crystal	symmetry	system	method	remark	result
ZrTi2Si2Ge	Cmmm	at 15 GPa	DFT-PBEsol	-	density of states within about 0.2 eV of the Fermi energy 0.478 states/eV per atom
AgGeF$_{6}$	P$\bar{1}$	-	DFT-PBE	-	density of states within about 0.2 eV of the Fermi energy 0.623 states/eV per atom
AlGa$_{4}$N$_{2}$Sb$_{3}$	R3m	-	DFT-r2SCAN	-	density of states within about 0.2 eV of the Fermi energy 0.263 states/eV per atom
ZrHfSe$_{3}$Te	-	nanosheet	DFT-PBE	doubtful	density of states within about 0.2 eV of the Fermi energy 0.123 states/eV per atom
TaGe2	I4/mmm	-	DFT-r2SCAN	-	density of states within about 0.2 eV of the Fermi energy 0.260 states/eV per atom; average Fermi velocity 8.439 10⁵ m/s
ZrTiSi4	Amm2	-	DFT (LDA)	-	density of states within about 0.2 eV of the Fermi energy 0.233 states/eV per atom
ZrVSi2	Pmmm	-	DFT-PBEsol	-	density of states within about 0.2 eV of the Fermi energy 0.736 states/eV per atom; average Fermi velocity 3.785 10⁵ m/s
NbWS3Te	P3m1	+1.6% biaxial strain in the (0001) plane	rev-vdW-DF2	-	density of states within about 0.2 eV of the Fermi energy 0.482 states/eV per atom